First-principles data

According to r²SCAN, Ge_Sb substitutional defect at a 90° Shockley partial with Ga core in GaSb (F-43m, No. 216) (Burgers vector 1/6⟨112⟩, line along ⟨110⟩, glide plane (111), core structure: glide set, with the double-period reconstruction, one defect per 17.3 Å of line) (remark: this method missed its lab check in Si; only the best place tried, as it's hardly bound or is repelled; includes the potential of a charged line, which depends on the cell) has a dislocation binding energy of the defect with charge -1, positive if attractive of -0.18 eV.
According to dielectric-dependent r2SCAN hybrid on r2SCAN geometries, B on Si's site at the C core of the Frank partial of vacancy type in SiC (P63mc) (4H polytype, Burgers vector 1/4[0001], line along ⟨11-20⟩, fault plane (0001), lowest core structure found, one defect per 12.3 Å of line) (remark: the same calculation in r2SCAN missed its lab check in Si) has a binding energy to the dislocation (positive = attractive) for a mid-gap Fermi level, charge state 0 at the core and -1 in the bulk of 1.67 eV.
At the r²SCAN level, Ni_i at the As core of the vacancy-type Frank partial in GaAs (F-43m, No. 216) ((111) stacking fault bounded by a 1/3⟨111⟩ partial running along ⟨110⟩, minimum-energy core found, linear defect density 1 per 16.0 Å) (remark: this method missed its lab check in Si; the clean core has a lower form, which was corrected for; includes the potential of a charged line, which depends on the cell) shows a binding energy to the dislocation (positive = attractive) at a Fermi level 0.09 eV above the VBM of 1.62 eV and a binding energy to the dislocation (positive = attractive) at a Fermi level 0.85 eV above the VBM of 1.26 eV.
At the r²SCAN level, interstitial H at the 90° Shockley partial in Ge (Fd-3m) (Burgers vector 1/6⟨112⟩, line along ⟨110⟩, glide plane (111), core structure: glide set, with the single-period reconstruction, one defect per 16.1 Å of line) (remark: this method missed its lab check in Si; the clean core has a lower form, which was corrected for) shows a binding energy to the dislocation (positive = attractive) for a mid-gap Fermi level, charge state -1 at the core and +1 in the bulk of 0.96 eV and a dislocation binding energy of the defect with charge -1, positive if attractive of 1.20 eV.
According to HSE06 on r2SCAN geometries, Te_P substitutional defect at a 30° Shockley partial with In core in InP (F-43m, No. 216) (Burgers vector 1/6⟨112⟩, line along ⟨110⟩, glide plane (111), core structure: glide set, with its core atoms paired along the line, one defect per 16.7 Å of line) (remark: the same calculation in r2SCAN missed its lab check in Si; includes the potential of a charged line, which depends on the cell) has a binding energy to the dislocation (positive = attractive) at a Fermi level 0.83 eV above the VBM of 0.38 eV and a binding energy to the dislocation (positive = attractive) at a Fermi level 1.33 eV above the VBM of 0.38 eV.
According to HSE06 on r2SCAN geometries, Si_P substitutional defect at a 90° Shockley partial with P core in GaP (F-43m, No. 216) (Burgers vector 1/6⟨112⟩, line along ⟨110⟩, glide plane (111), core structure: glide set, with the double-period reconstruction, one defect per 15.4 Å of line) (remark: the same calculation in r2SCAN missed its lab check in Si; includes the potential of a charged line, which depends on the cell) has a binding energy to the dislocation (positive = attractive) at a Fermi level 0.52 eV above the VBM of 1.26 eV and a binding energy to the dislocation (positive = attractive) at a Fermi level 1.48 eV above the VBM of 1.26 eV.
According to dielectric-dependent r2SCAN hybrid on r2SCAN geometries, H_N at an (a+c)-type threading mixed dislocation in AlN (P63mc, No. 186) (Burgers vector b = 1/3⟨11-23⟩, ξ ∥ [0001], glide plane (1-100), most stable core structure found, defect spacing of 10.0 Å along the dislocation line) (remark: the same calculation in r2SCAN missed its lab check in Si; the core shifts or is rebuilt, so it depends on the defects' spacing; may not be converged with the cell's size) has a dislocation binding energy of the defect with charge +2, positive if attractive of 3.60 eV.
At the r²SCAN level, interstitial sodium at the 30° Shockley partial with an tellurium core in ZnTe (F-43m, No. 216) (b = 1/6⟨112⟩, ξ ∥ ⟨110⟩, slip plane (111), lowest-energy core configuration found, one defect every 17.3 Å along the line) (remark: this method missed its lab check in Si; includes the potential of a charged line, which depends on the cell) shows a dislocation binding energy of the defect with charge +1, positive if attractive of 0.92 eV.
According to RPBE on PBEsol geometries, Rh_Ta at the 71° mixed 1/2⟨111⟩ dislocation in Ta (Im-3m, No. 229) (b = 1/2⟨111⟩, line direction ⟨111⟩, slip plane (110), defect spacing of 8.5 Å along the line) (remark: the same calculation in r2SCAN missed its lab check) has an Eb to the dislocation, positive if attractive of 0.41 eV.
According to r²SCAN, Ni_Si at the 60° perfect dislocation in Si (Fd-3m, No. 227) (Burgers vector 1/2⟨110⟩, line along ⟨110⟩, glide plane (111), core structure: glide set, with a 5/7 ring and its core atoms paired along the line, one defect per 15.4 Å of line) (remark: this method missed its lab check; the clean dislocation would itself be charged) has a binding energy to the dislocation (positive = attractive) for a mid-gap Fermi level, charge state 0 at the core and -1 in the bulk of 1.97 eV.
According to r2SCAN on PBEsol geometries, Au-site Sb impurity at the 60° dislocation (b = 1/2⟨110⟩) in Au (Fm-3m, No. 225) (b = 1/2⟨110⟩, line direction ⟨110⟩, slip plane (111), defect spacing of 8.7 Å along the line) (remark: this method missed its lab check in other metals) has an Eb to the dislocation, positive if attractive of 0.29 eV.
At the HSE06 on r2SCAN geometries level, Cu_i at the core of the mixed threading dislocation with b = 1/3⟨11-23⟩ in ZnO (P63mc, No. 186) (Burgers vector b = 1/3⟨11-23⟩, ξ ∥ [0001], glide plane (1-100), most stable core structure found, defect spacing of 10.4 Å along the dislocation line) (remark: the same calculation in r2SCAN missed its lab check in Si; may not be converged with the cell's size) shows a binding energy to the dislocation (positive = attractive) at a Fermi level 0.14 eV above the VBM of 1.74 eV and a binding energy to the dislocation (positive = attractive) at a Fermi level 2.45 eV above the VBM of 1.74 eV.